At the r²SCAN ΔSCF on r²SCAN+rVV10 geometries level, a surface N atom (bonded to 2 H and Si, and to Hf of the adsorbate; 0.2 Å above the adsorbate-free surface's top heavy atom) beside the adsorbed product of the step N-H* + HfCp(NMe2)3 → N-Hf(NMe2)3* + CpH on β-Si3N4(0001) slab terminated by 6.0 NH2 and 6.0 NH per square nanometer of surface (θ = 0.67 nm⁻²) (remark: its lab check passed, but had no case like this; the product may have lower forms) shows a N 1s core-electron binding energy (CEBE) from the adsorbate-free substrate's vacuum level on a scale anchored to one measured line of 402.62 eV, a XPS chemical shift of N 1s from the substrate component of 2.20 eV, a N 1s CLS in the initial-state approximation, relative to the substrate peak of 1.49 eV and a N 1s core-level shift from the substrate line (final-state part only) of 0.71 eV. According to PBEsol ΔSCF on r²SCAN+rVV10 geometries, an N atom (in C9H17HfN2O3; bonded to 2 C and Hf; accepting an H bond from O; one of 2 alike) of the adsorbed product of the step O-Hf(C5H5)(NMe2)2* + O3 → O-Hf(C5H5)(NMe2)(NMeCH2-OOOH)* (earlier: HfCp(NMe2)3 binds at O-H and loses NMe2 as HNMe2) on α-cristobalite SiO2(101) with 4.9 Q³ silanols/nm² (θ = 0.61 nm⁻²) (remark: its lab check passed, but had no case like this; the product may have lower forms) has a N 1s core-electron binding energy (CEBE) from the adsorbate-free substrate's vacuum level on a scale anchored to one measured line of 403.83 eV. According to RPBE ΔSCF on r²SCAN+rVV10 geometries, an N atom (bonded to 2 C and Si) of intact adsorbed trimethyl(pyrrolidino)silane on Ru(0001), with a quarter layer of O in hcp hollows (2×2) (coverage 0.99 per nm²) (remark: its lab check passed, but had no case like this) has a N 1s BE (vs. EF, one-point calibration to experiment) of 398.09 eV. At the HSE06 ΔSCF on r²SCAN+rVV10 geometries level, a surface N atom (bonded to 2 H and Si, and to Zr of the adsorbate; 0.1 Å above the adsorbate-free surface's top heavy atom; one of 2 alike) beside intact adsorbed ZrCl4 on silicon (100) surface (2×1) whose dimers each carry one hydrogen atom and one NH2 group, with all the groups on the same side of the row (θ = 0.85 nm⁻²) (remark: its lab check passed, but had no case like this) shows a N 1s core-electron binding energy (CEBE) from the adsorbate-free substrate's vacuum level on a scale anchored to one measured line of 403.07 eV. According to r²SCAN ΔSCF on r²SCAN+rVV10 geometries, an N atom (bonded to 3 Si) of intact adsorbed trisilylamine on Mo(110), with half a layer of O in threefold hollows (2×1) (coverage 0.89 per nm²) (remark: its lab check passed, but had no case like this; at best metastable, as a reacted form is lower) has a N 1s BE (vs. EF, one-point calibration to experiment) of 398.12 eV. At the PBEsol ΔSCF on r²SCAN+rVV10 geometries level, an N atom (in C9H17HfN2; bonded to 2 C and Hf, and to Hf of the surface; one of 2 alike) of the adsorbed product of the step O-H* + HfCp(NMe2)3 → O-Hf(C5H5)(NMe2)2* + HNMe2 on monoclinic HfO2(-111) hydroxylated to 2.3 bridged and 2.3 terminal OH groups/nm² (θ = 0.76 nm⁻²) (remark: its lab check passed, but had no case like this; the product may have lower forms) shows a N 1s core-electron binding energy (CEBE) from the adsorbate-free substrate's vacuum level on a scale anchored to one measured line of 403.22 eV. At the LAK ΔSCF on r²SCAN geometries level, an N atom (bonded to 5 Ti at 2.08 to 2.17 Å and 1 Al at 2.28 Å; bonded to the added Al; 2.1 Å into the electrode from the electrode's outer plane) at Al on Ti's site (in the electrode's outer plane) in a stack of TiN(001)/m-HfO2(010)/TiN(001) stack with 3.7 extra O atoms per nm² (remark: atoms' shifts narrowly missed their lab check; one small model of the interface) shows a N 1s BE (vs. EF, calibrated to one measured line) of 396.76 eV and a ΔBE of N 1s (reference: mean line inside the electrode, defect absent) of -0.34 eV. At the PBEsol ΔSCF on r²SCAN+rVV10 geometries level, a surface N atom (bonded to H and 3 Al; level with the adsorbate-free surface's top heavy atom) beside reacted HCl (split into Cl (on Al) and H (on N)) on pristine AlN(10-10) (θ = 1.08 nm⁻²) (remark: its lab check passed, but had no case like this; other products may be lower) shows a N 1s core-electron binding energy (CEBE) from the adsorbate-free substrate's vacuum level on a scale anchored to one measured line of 402.40 eV and a XPS chemical shift of N 1s from the substrate component of 1.04 eV. At the PBEsol ΔSCF on r²SCAN+rVV10 geometries level, an N atom (bonded to O of the surface) of reacted NF3 (split into NO (with O from the slab, with no bond to the surface) and 3 × F (on Ir)) on p(2×2)-O/Ir(111) (0.25 ML, fcc hollow) (θ = 0.98 nm⁻²) (remark: its lab check passed, but had no case like this; other products may be lower) shows a N 1s BE (vs. EF, one-point calibration to experiment) of 400.71 eV.